Computed values

The etch step (*O)2SiF2 + HCl(g) → (*O)SiClF2 + *OH (HCl breaking the Si-O back bond; once the site has reacted with 1 HF) on α-cristobalite SiO<sub>2</sub> (101) slab, NH<sub>2</sub> coverage 4.9 nm⁻² (A<sub>cell</sub> = 1.63 nm²) was studied in HSE06-D3(BJ)//r²SCAN+rVV10 (remark: r2SCAN+rVV10 missed its lab check on barriers; a proton is already shared or passed in the adsorbed state; the surface is metastable, as it has a lower form), where its E<sub>a</sub> (from the adsorbed state) equals 1.67 eV and its effective activation energy E<sub>a</sub>,eff (greatest rise from any state to any later state) equals 1.67 eV.